DFT results

MgGa2 on ZnO(10-10) by r²SCAN with HSE06 band edges (remark: this method failed its lab check) -> n-SBH -0.04 eV, p-SBH 2.54 eV
YScO₃(001) (Pnma)/SnO₂(100) (P4₂/mnm) by r²SCAN+rVV10 -> interface separation energy 2.91 J/m2, shortest interatomic distance across the interface 1.99 Å, interface dipole Δ -2.70 eV
Pd₅B₂/ZnO(000-1) by r²SCAN with HSE06 band edges (remark: this method failed its lab check) -> n-SBH 0.17 eV, p-SBH 2.33 eV
Al₂O₃–largely disordered Ba₃Ta interface by r²SCAN (remark: a learned potential made the glass) -> vacuum work function of the electrode cleaved from the insulator 2.383 eV, unrelaxed W_sep 2.670 J/m2
Ru₂Si(010) (Pnma)/Si₂N₂O(110) (Cmc2₁) by r²SCAN+rVV10 (remark: this method failed a lab check: work of separation) -> interface separation energy 2.07 J/m2
V3Si on Si(001), with segregated Sn by r²SCAN with HSE06 band edges (remark: this method failed its lab check) -> n-SBH 0.52 eV, p-SBH 0.60 eV
CuAlS₂(110) (I-42d) deposited on BeSe(110) (F-43m) by r²SCAN+rVV10 with HSE06 band edges -> valence-band offset (CuAlS₂ minus BeSe) 0.08 eV
B₂O₃–MoSe₂ monolayer interface by r²SCAN with hybrid band edges (remark: a learned potential made the glass; this method failed its lab check) -> electron barrier height 3.11 eV, hole barrier height 5.475 eV
Si₃Ge(112) (P-4m2) [diamond structure (110)] deposited on BaTiO₃(010) (Amm2) by r²SCAN+rVV10 with HSE06 band edges -> valence-band offset (Si₃Ge minus BaTiO₃) 3.16 eV, conduction-band offset (Si₃Ge minus BaTiO₃) 0.47 eV
CoAsS(010) (Pca2₁)/K₂O(111) (Fm-3m) by r²SCAN+rVV10 -> interface separation energy 0.50 J/m2, shortest interatomic distance across the interface 3.07 Å, interface dipole Δ 2.83 eV
Cr(110)/antimonene monolayer junction by r²SCAN+rVV10 -> unrelaxed work of adhesion 1.798 J/m2, interfacial spacing 2.392 Å, contact work function 4.954 eV, vacuum level change (sheet-covered minus bare surface) -0.611 eV
Rh(111) bonded to MgWO₄(010) (wolframite structure) by r²SCAN+rVV10 -> interfacial separation 2.10 Å
amorphous Pr0.8Al0.2O1.5 on 4H-SiC by r²SCAN (remark: a learned potential made the glass) -> ρ (insulator) 5.816 g/cm³, electronic dielectric constant of the gate insulator 3.878
ScNi₂/6H-SiC(000-1) by r²SCAN with HSE06 band edges (remark: this method failed its lab check) -> n-SBH 0.88 eV, p-SBH 2.03 eV
SrSn0.25Ti0.75O3/CaTiO3 on SrTiO3(001) by a dielectric-dependent hybrid + SOC -> valence-band offset (SrSn₀.₂₅Ti₀.₇₅O₃ minus CaTiO₃) -0.087 eV, computed band gap of SrSn₀.₂₅Ti₀.₇₅O₃ 3.813 eV, computed band gap of CaTiO₃ 3.834 eV
AgAlS₂(101) (I-42d)/MgGeP₂(101) (I-42d), lattice match 2 by r²SCAN+rVV10 -> shortest interatomic distance across the interface 2.39 Å